* surface step CCH2CH2CCCH2CHC* + O* → CCH2CH2CCCHCHC* + OH* on the (0001) face of ruthenium: rev-vdW-DF2 C-H distance in the transition state (breaking bond) 1.47 Å, H-O distance in the transition state (forming bond) 1.18 Å, magnitude of the transition state's imaginary frequency (rigid slab) 1405 cm-1, net Bader charge on the adsorbate in the transition state -1.90 e, zero-point correction to the forward barrier -0.17 eV
* ionization of the monoanion [WO3(OH)]⁻ to the dianion [WO4]²⁻ and H⁺ in aqueous media: ωB97M-V/SMD//B3LYP-D4 with 12 explicit outer waters plus a DLPNO-CCSD(T) correction found without them (remark: the same calculation in ωB97M-V/SMD missed its lab check; the method's mean absolute error on like measurements is 1.9 log units) pKa at 25 °C 5.0
* P_Mo substitutional defect at the coincidence-site interface of tetragonal-phase MoSi2(110) and Ta-terminated WC-structured TaN(0001), areal solute density 1/0.71 nm⁻², commensurate 4:9 surface cells, θ = 0.1°, ε(TaN) = 2.8%, 2.5%: r²SCAN (remark: not checked against measurements; an idealized interface, with no sites tried inside the TaN; the host has moments that may be an artifact; the conductor would break within itself first) free-surface segregation energy from a substitutional site in bulk MoSi2 (negative if bound) (solute on the TaN fracture surface) -7.14 eV
* MgF2 (110), reaction Mg* + F* + HCOOH(g) → Mg(HCOO)* + HF(g) at a top Mg atom (originally bonded to 5 F), in-plane supercell area: 1.58 nm2: r²SCAN+rVV10 (remark: not checked against measurements) reaction energy of the ligand's uptake -0.38 eV
* the Σ5 (001) twist grain boundary in rock-salt TaC: GGA-PBEsol (remark: not checked against measurements) grain boundary energy 2.460 J/m²
* aqueous conversion of [MnF3(H2O)3]⁻ (distorted octahedral, sextet) to [MnF3(H2O)]⁻ (tetrahedral, sextet), reaction balanced with liquid water: r²SCAN-D4/SMD//B3LYP-D4 with no outer waters (remark: not checked against measurements) standard Gibbs energy change at 25 °C -9.7 kJ/mol
* oxygen vacancy in amorphous Ga–Zn–O (Ga:Zn = 1:2), mean over 4 sites with 4 Zn around the O site, Fermi level at the conduction band minimum, against ½O2: HSE06 (remark: a learned potential made the glass; not checked against measurements) formation energy (charge +2) 4.25 eV, formation energy (charge 0) 3.59 eV
* the aqueous cleavage of the Si-N bond of Si(NH2)2(OH)-NHSiH3 (a cluster model of silicon nitride) by F⁻ with NH4⁺, 3 further explicit waters, etchant at 1 mol/L, its parts already together, associative path: PBE0-D3(BJ)/SMD//B3LYP-D4 (remark: this method missed its lab check; the change with temperature is unreliable; probably overstates the barrier, as another protonated group would leave first; ωB97M-V's Si-N barriers are far below those from measured etch rates) log10 of the Eyring rate per bond in s⁻¹ (80 °C, 1 mol/L of preassociated etchant) 4.6
* adsorbed BCl3 on Ir(111): RPBE//rev-vdW-DF2 (remark: the same calculation in rev-vdW-DF2 missed its lab check) adsorption energy (negative if bound) 0.02 eV, formation energy (against HCl(g), BH3(g) and H2(g)) -2.11 eV
* indium zinc oxide (amorphous, 1 In per 1 Zn), O atom (bonded to 3 In and 1 Zn; 3.07 Å from the defect) at an O vacancy holding two H (charge +2; as one H on metal and a hydroxyl; the missing O was bonded to 4 In; nearest metals In at 2.0 Å, In at 2.1 Å, In at 2.4 Å, In at 2.6 Å and In at 3.5 Å): r²SCAN (remark: such values missed their lab check; a learned potential made the glass) quadrupole coupling C_Q of ¹⁷O 2.80 MHz, field-gradient asymmetry η 0.44
* IGZO (InGaZnO4) (space group P2/m), F interstitial next to a H interstitial, Ga and Zn ordered in rows, charge +1, spin 1/2, about C1 symmetry, nucleus: H with 1 O at 0.97 Å, part of the defect, 5.74 Å from the atom with the most spin: DD-PBE0 on HSE06 geometries (remark: a lower, rearranged state exists) isotropic ¹H hyperfine coupling a -0.07 MHz, axial ¹H hyperfine coupling b (A∥ = a + 2b) 0.83 MHz, net spin on the atom (in its Voronoi cell) 0.000 electrons
* tungsten carbide (WC) (space group P-6m2), unsupported nanowire of diameter 1.06 nm with its axis along [0001], made, 24-atom W12C12 repeat unit, axial transport at 300 K: r²SCAN (remark: not checked against measurements; magnetic here, unlike the bulk, perhaps spuriously; functionals differ widely on its moments) ballistic conductance 8.07 G₀, ballistic conductance per cross-sectional area 0.707 ×10¹⁵ S/m², ratio to the bulk's ballistic conductance per area 3.19, ratio to the bulk's conductivity (at the same constant relaxation time) 1.90, share of the ballistic conductance in the better-conducting spin channel 51 %
* gallium arsenide (GaAs), vanadium atom occupying a Ga lattice site, neutral defect with 2 unpaired electrons, concentration 1 × 10²⁰ cm⁻³: HSE06 (partly with r²SCAN force constants) + T-matrix and Boltzmann transport (remark: the same calculation in r2SCAN missed its lab check; leaves out scattering by the defect's spin or reorientation; from a small supercell, whose images affect the defect strongly) lattice thermal conductivity at 300 K (with only the defect's mass change) 44.5 W/(m K), lattice thermal conductivity at 300 K (with only the defect's force-constant change) 36.2 W/(m K)
* the gas-phase dissociative ionization e⁻ + LuMe2 → LuMe⁺ + CH3 + 2 e⁻: r²SCAN-D4//ωB97X-D3(BJ) (remark: not checked against measurements) thermochemical threshold energy at 0 K 8.59 eV
* the aqueous cleavage of the Si-O bond of Si(OSiH3)2(OH)-OSiH3 (a cluster model of SiO2) by water (helped by NH3), 3 further explicit waters, etchant at 1 mol/L, associative path: LC-ωPBE-D3(BJ)/SMD//B3LYP-D4 (remark: this method missed its lab check) Gibbs energy barrier at 25 °C (largest rise from the reactants or any minimum reached first) 59.0 kJ/mol, log10 of the Eyring rate per bond in s⁻¹ (25 °C, 1 mol/L of etchant) 2.5
* amorphous Si2N2O at surface coverages of 1.7 nm⁻² for NH2, 3.4 nm⁻² for OH and 3.4 nm⁻² for NH, band of the rock of NH2 bonded to Si (mixed with the bend of OH bonded to Si; the lower in wavenumber of 2 such; one mode per cell), slab model with a cell area of 1.2 nm²: r²SCAN+rVV10 (remark: one small patch, and a learned potential made the glass) share of the named motion in the band 42 %